isolated system of one neutral oxygen atom and one neutral iodine atom, lowest electronic state found, relative to the separate atoms by scalar-relativistic Hartree-Fock (remark: not checked against measurements) => interaction energy (1.1 Å apart) 44.31 eV, interaction energy (1.2 Å apart) 25.59 eV, interaction energy (1.3 Å apart) 14.28 eV, interaction energy (1.4 Å apart) 7.629 eV, interaction energy (1.5 Å apart) 3.854 eV, interaction energy (1.6 Å apart) 1.797 eV
CoSi2 (Fm-3m), free-standing 2.45 nm thick (111) film, 24 atomic layers, both faces Si-terminated and cut 0.77 Å above the next Co layer by PBEsol on rescaled r2SCAN geometries (remark: this method missed its lab check on elements' work functions) => work function 5.14 eV
glassy InGaZnO4, O atom (bonded to 1 In, 1 Ga and 1 Zn; 1.75 Å from the defect) at an O vacancy holding two H (charge 0; as one H on metal and a hydroxyl; the missing O was bonded to 3 In; nearest metals In at 2.0 Å, In at 2.1 Å, In at 2.3 Å, Zn at 3.0 Å and Zn at 3.2 Å) by HSE06 on r2SCAN geometries (remark: such values missed their lab check; a learned potential made the glass; it may ionize in a larger cell; includes a lasting rearrangement of the glass) => quadrupole coupling C_Q of ¹⁷O 4.11 MHz
gas-phase reaction Ru(CO)4(NH3) → Ru(CO)4 + NH3 by PBE0-D3(BJ) => Ru-N distance to the leaving ligand in the reactant 2.208 Å, total Wiberg-Mayer bond order to the leaving ligand 0.32, relaxed force constant of the bond that breaks 137 N/m, Bader charge on the leaving ligand in the reactant 0.17 e, electronic dissociation energy to unrelaxed fragments 169 kJ/mol
gaseous SbO, name: antimony monoxide by binary-encounter-Bethe (BEB) theory on Hartree-Fock orbitals with an ωB97M-V threshold (remark: not checked against measurements) => total electron-impact ionization cross section at 70 eV 5.61 Å², total electron-impact ionization cross section at 100 eV 5.31 Å², total electron-impact ionization cross section at 200 eV 4.08 Å², total electron-impact ionization cross section at 500 eV 2.35 Å², total electron-impact ionization cross section at 1000 eV 1.41 Å²
CH3 on the (101) face of low-cristobalite SiO2 bearing 4.9 single silanol groups per nm², coverage 0.61 per nm², intact by RPBE-D3//r2SCAN+rVV10 (remark: the same calculation in r2SCAN+rVV10 missed its lab check) => adsorption energy (negative if bound) -0.22 eV
O interstitial at the asymmetric 64° (8 -9 1 12)/(3 2 -5 -18) grain boundary in hcp Ru, site ranked 1 of 159 from the most stable by a learned potential, 0.8 solute atoms per nm² by RPBE (remark: not checked against measurements) => segregation energy from its most stable site in bulk Ru (negative if bound) -2.61 eV
aqueous [Au(C3H4N2)(OH)], linear, singlet, ligand bound by 1 ring N, protonated at ring N; ligand, in any protonation state: imidazole by ωB97M-V/SMD//B3LYP-D4 with no outer waters => Wiberg bond order from Au to the ligand's ring N 0.39, Wiberg bond order from Au to hydroxide 0.42